DFT results

| compound | space group | case | theory | remark | result |
|---|---|---|---|---|---|
| gaseous HfCl2(NEt2)⁺ | - | singlet, rearranged, cation of: dichloro(diethylamido)hafnium | ωB97X-D3(BJ) | - | ZPVE 3.857 eV |
| outward diffusive transport of hydrogen at the stepped (321)-oriented Mo surface | - | the most weakly bound atom of an adsorbed layer of 10.8 H atoms/nm² (6 per cell), with the others left on the surface, from its most stable site up to 2.15 Å deep to that on the surface, no tunneling | RPBE + harmonic transition-state theory on rescaled rev-vdW-DF2 geometries and vibrations | not checked against measurements; a lower route may have been missed | common logarithm of the first-order rate constant (s⁻¹) at 200 °C 10.6; common logarithm of the first-order rate constant (s⁻¹) at 300 °C 11.0; common logarithm of the first-order rate constant (s⁻¹) at 400 °C 11.4 |
| antipolar orthorhombic ZrO2 (space group Pbca) in which lanthanum and gadolinium substitute for 6.25% and 6.25% of the cations, respectively, and 3.12% of the oxygen sites are left empty to compensate | - | no applied stress, one SQS realization with cell contents Zr28La2Gd2O62 | PBEsol | not checked against measurements; the polar phase is strongly distorted | energy above the polar orthorhombic phase (Pca2_1) 2.3 meV per formula unit |
| (101) surface of α-cristobalite SiO2 with a single-silanol density of 4.9 nm⁻² | - | N atom (in a molecule with no bond to the surface; bonded to 2 C and Si; accepting an H bond from O) of intact adsorbed SiH(NMe2)3, adsorption density 0.61 nm⁻² | r²SCAN on r²SCAN+rVV10 geometries | - | Bader effective charge of nitrogen in the ground state -1.51 e; Bader atomic charge q(N) in the core-hole final state, hole charge counted -1.31 e; Bader electron gain ΔN of the adsorbate in response to core ionization (overestimates the transferred charge) 0.11 |
| Si | - | oxygen in an interstitial position next to oxygen in an interstitial position, charge 0, Cs symmetry, local vibrational mode: the 2nd highest of 4, an asymmetric Si-O-Si stretch | r2SCAN | - | harmonic wavenumber shift Δν̃ of the doubly ¹⁸O-labeled defect relative to the ¹⁶O/¹⁶O defect -44.7 1/cm |
| gas-phase dissociative ionization e⁻ + IrCp(CO) → IrCp + CO⁺ + 2 e⁻ | - | - | r²SCAN-D4//ωB97X-D3(BJ) | not checked against measurements; a ground state's spin is unsure | minimum energy thermochemically required for the reaction at 0 K 17.15 eV |
| a free-standing (001) film of 6 cation layers cut from monoclinic (P21/c) HfO2 | - | with 1 NH3 taken up on each face per 26 Å² cell | r²SCAN on r²SCAN+rVV10 geometries | not checked against measurements | E_surf (mean of both faces, relative to the crystal and free NH3 at 0 K) 0.88 J/m2; E − E_ref (ref.: bulk monoclinic P21/c with isolated NH3 at 0 K) 240.6 meV per cation; mean NH3 uptake energy per molecule, relative to the adsorbate-free film (negative if downhill) -1.464 eV |
| Al | Fm-3m | shear plane (111), shear direction [1-10], remaining stresses zero | r2SCAN | - | true shear stress τ at γ = 1.4% 0.57 GPa; true shear stress τ at γ = 3.5% 1.42 GPa; true shear stress τ at γ = 7% 2.77 GPa; true shear stress τ at γ = 10.5% 3.77 GPa; true shear stress τ at γ = 14% 4.37 GPa |
| single gas-phase pair of neutral Zr and Re atoms | - | lowest electronic state found, head-on collision, vs. center-of-mass energy | scalar-relativistic PBE0 | not checked against measurements; lacks spin-orbit coupling, which matters here | classical turning point at 1 eV 1.697 angstrom; classical turning point at 3 eV 1.641 angstrom; classical turning point at 10 eV 1.525 angstrom; classical turning point at 30 eV 1.369 angstrom; classical turning point at 100 eV 1.153 angstrom |
| polar orthorhombic Hf0.5Zr0.5O2 whose cation sites are 6.25% Al and 3.12% Si, with 1.56% of the O sites vacant to compensate | - | zero pressure, single Zr15Hf14Al2SiO63 SQS realization, uniform (no nucleation or domain walls) switching via Pbcm with through-plane O displacement past the cations | HSE06 on r²SCAN+rVV10 geometries | the polar phase is strongly distorted | calculated electronic band gap (at the transition state) 5.13 eV |
| reaction of [Fe(H2O)6]³⁺ with C2H4N4 in water to yield [Fe(C2H5N4)(OH)(H2O)4]³⁺ and H2O | - | ligand, in any protonation state: 3-amino-1,2,4-triazole | PBE0-D3(BJ)/SMD//B3LYP-D4 with 12 explicit outer waters | the same calculation in ωB97M-V/SMD missed its lab check; the method's mean absolute error on like measurements is 2.2 log units | log stability constant (log₁₀ K) at 25 °C 1.5 |
| SiH4 adsorbed on the Co/Si-terminated CoSi(100) surface | - | - | rev-vdW-DF2 | this method missed its lab check | adsorption energy, with more negative values meaning stronger binding -1.07 eV |